DFT results

r2SCAN+rVV10 run on rhombohedral scandium chromite in R-3 finished: E_form = -3.2 eV/atom
r2SCAN meta-GGA run on trigonal CaPt₆B₃ in P-3m1 finished: E_form = -0.5 eV/atom
GGA-PBE run on rhombohedral Ba₃Dy₄O₉ in R32 finished: E_form = -3.2 eV/atom
r2SCAN+rVV10 run on LiTaO2F2 in I-4m2 finished: E_form = -3.2 eV/atom
r2SCAN meta-GGA run on cubic MnCoRhAs in F-43m finished: E_form = -0.3 eV/atom
r2SCAN meta-GGA run on ilmenite sodium antimonate in R-3 finished: E_form = -1.8 eV/atom
GGA-PBE run on Sc2Hf5O13 in P1 finished: E_form = -3.4 eV/atom
HSE06 hybrid DFT run on monoclinic rubidium tungstate in C2/m finished: E_form = -2.2 eV/atom
r2SCAN+rVV10 run on GaIrS3 in Cmc21 finished: E_form = -0.7 eV/atom
r2SCAN meta-GGA run on tetragonal Sr₂Bi₂Ti₂OF₂ in I4/mmm finished: E_form = -2.4 eV/atom
r2SCAN meta-GGA run on U5Ga3N in P63/mcm finished: E_form = -0.4 eV/atom
r2SCAN+U run on rhombohedral Na₂Fe₁₁O₁₇ in R-3m finished: E_form = -1.7 eV/atom
r2SCAN meta-GGA run on orthorhombic Ag₃B₅O₉ in P2₁2₁2₁ finished: E_form = -2.0 eV/atom
r2SCAN+U run on orthorhombic MgV₂O₄ in Ama2 finished: E_form = -2.6 eV/atom
r2SCAN meta-GGA run on tetragonal Ca₂ZrGeN₄ in I-4 finished: E_form = -1.1 eV/atom
GGA-PBE run on La4PtIn2Ge3 in Immm finished: E_form = -0.8 eV/atom
r2SCAN+rVV10 run on orthorhombic Tl₂CuF₄ in Cmce finished: E_form = -1.9 eV/atom
r2SCAN meta-GGA run on tetragonal KMn₂CuP₂ in I4/mmm finished: E_form = -0.5 eV/atom
r2SCAN meta-GGA run on tetragonal EuNiIr in P4₁22 finished: E_form = -0.4 eV/atom
r2SCAN meta-GGA run on orthorhombic NaLuHg₂F₆ in Cmcm finished: E_form = -2.9 eV/atom
r2SCAN meta-GGA run on monoclinic K₄Au₃F₁₃ in C2/m finished: E_form = -2.0 eV/atom
r2SCAN meta-GGA run on trigonal Ce₃Ni₆Al₁₄Ge₆ in P-3m1 finished: E_form = -0.5 eV/atom
revPBE+D3 run on orthorhombic cyanogen chloride in Pmmn finished: E_form = 0.3 eV/atom
HSE06 hybrid DFT run on AgBa2O3 in Immm finished: E_form = -1.8 eV/atom
r2SCAN meta-GGA run on La5Mg4Al in P4/m finished: E_form = -0.2 eV/atom
r2SCAN+rVV10 run on trigonal Ba₂ScTaSe₆ in P-3m1 finished: E_form = -1.8 eV/atom
r2SCAN+rVV10 run on CaTcO3 in Pnma finished: E_form = -2.5 eV/atom
r2SCAN meta-GGA run on tetragonal LiBiSe₂ in I4₁/amd finished: E_form = -0.8 eV/atom
r2SCAN+U run on monoclinic Cs₂AgNiF₆ in C2/m finished: E_form = -2.3 eV/atom
r2SCAN meta-GGA run on MnAuSn2 in P-3m1 finished: E_form = -0.1 eV/atom
r2SCAN+rVV10 run on Ga2SnTeSe2 in P3m1 finished: E_form = -0.5 eV/atom
r2SCAN+rVV10 run on cubic LiCuTe in F-43m finished: E_form = -0.5 eV/atom